Computed values

compound & space group & system & theory & remark & result \\
\hline
tantalum(IV) carbide (TaC) & Fm3̄m & free-standing (110) nanofilm (thickness 0.47 nm), 3-layer slab & PBEsol on rescaled r2SCAN geometries & not checked against measurements & energy per atom relative to the bulk crystal at 0 K 1.088 eV atom⁻¹; excess energy per unit nominal surface area at 0 K 3.75 J/m2 \\
tantalum(III) nitride (TaN) & Fm3̄m & free-standing (111) nanofilm (thickness 1.91 nm), 15 atomic planes thick, tantalum outermost on each side & RPBE on rescaled r2SCAN geometries & not checked against measurements & E − E_bulk per atom (0 K, μ of excess atoms set to that of metallic Ta) 0.158 eV atom⁻¹; 0 K surface excess energy per nominal area with a metallic Ta reservoir for off-stoichiometric atoms 2.23 J/m2 \\
Cu₃Al & Pmmn & free-standing (010) nanofilm (thickness 0.39 nm), 3 atomic planes, both surfaces terminated by mixed Al-Cu layers, setting with b longer than a & DFT-r2SCAN & not checked against measurements & E − E_bulk per atom (0 K, μ of excess atoms set to that of metallic Al) 0.599 eV atom⁻¹; 0 K surface excess energy per nominal area with a metallic Al reservoir for off-stoichiometric atoms 1.54 J/m2 \\
Cu₂Al₃ & P3̄m1 & free-standing (0001) nanofilm (thickness 1 nm), 10-atomic-layer slab, Al-terminated on both sides, unrelaxed spacing of 0.95 Å to the subsurface Cu layer & PBEsol on rescaled r2SCAN geometries & not checked against measurements & energy per atom relative to the bulk crystal at 0 K 0.248 eV atom⁻¹; excess energy per unit nominal surface area at 0 K 1.37 J/m2 \\
iridium monosilicide (IrSi) & Pnma & freestanding NW (wire axis ∥ [100], D = 0.81 nm), 20 atoms per unit cell, composition Ir₁₀Si₁₀ & RPBE on rescaled r2SCAN geometries & not checked against measurements; partly reconstructed from the ideal cut & energy per atom relative to the bulk crystal at 0 K 0.769 eV atom⁻¹; excess energy per unit nominal surface area at 0 K 1.72 J/m2 \\
TiSi2 & Fddd & free-standing 3.09 nm thick (010) film, with a the shortest axis and c the longest, 45 atomic layers, both faces Si-terminated and cut 0.72 Å above the next Ti layer & RPBE on rescaled r2SCAN geometries & not checked against measurements & energy per atom relative to the bulk crystal at 0 K 0.098 eV atom⁻¹; excess energy per unit nominal surface area at 0 K 1.70 J/m2 \\
ditungsten nitride (W₂N) & I4₁/amd & free-standing (101) nanofilm (thickness 1.13 nm), 18-atomic-layer slab, W-terminated on both sides, each cut 0.94 Å above the next N/W layer & DFT-r2SCAN & not checked against measurements; magnetic here, unlike the bulk, perhaps spuriously & energy per atom relative to the bulk crystal at 0 K 0.424 eV atom⁻¹; excess energy per unit nominal surface area at 0 K 3.18 J/m2 \\
Ni & Fm-3m & free-standing 0.56 nm diameter [111] nanowire, 14 atoms per repeat & DFT-PBEsol & not checked against measurements & energy per atom relative to the bulk crystal at 0 K 1.378 eV atom⁻¹; excess energy per unit nominal surface area at 0 K 2.96 J/m2 \\
titanium monoaluminide (TiAl) & P4/mmm & free-standing (111) nanofilm (thickness 1.85 nm), slab of 8 atomic layers, Miller indices based on the 4-atom cell & PBEsol on rescaled r2SCAN geometries & not checked against measurements & energy per atom relative to the bulk crystal at 0 K 0.203 eV atom⁻¹; excess energy per unit nominal surface area at 0 K 1.89 J/m2 \\
platinum dialuminide (PtAl₂) & Fm3̄m & freestanding NW (wire axis ∥ [110], D = 0.76 nm), 11 atoms per unit cell, composition Al₇Pt₄ & RPBE on rescaled r2SCAN geometries & not checked against measurements; run without spin, though it may be magnetic & E − E_bulk per atom (0 K, μ of excess atoms set to that of metallic Pt) 0.632 eV atom⁻¹; 0 K surface excess energy per nominal area with a metallic Pt reservoir for off-stoichiometric atoms 1.09 J/m2 \\
PdSi & Pnma & free-standing 1.12 nm thick (100) film, 16 atomic layers, both faces Si-terminated and cut 0.97 Å above the next Pd layer & PBEsol on rescaled r2SCAN geometries & not checked against measurements & energy per atom relative to the bulk crystal at 0 K 0.295 eV atom⁻¹; excess energy per unit nominal surface area at 0 K 1.80 J/m2 \\
Ru2Al3 & I4/mmm & free-standing 0.22 nm thick (110) film, 1 atomic layer & RPBE on rescaled r2SCAN geometries & not checked against measurements & energy per atom relative to the bulk crystal at 0 K 1.478 eV atom⁻¹; excess energy per unit nominal surface area at 0 K 1.86 J/m2 \\